Crystal, Space group, Method, Formation energy [eV per atom]
Ta2S5, "C2/c, No. 15", r²SCAN+D3(BJ)-ATM, -1.00
ZrTiZn4, "Pmmm, No. 47", SevenNet-l3i5 (machine-learned potential), -0.29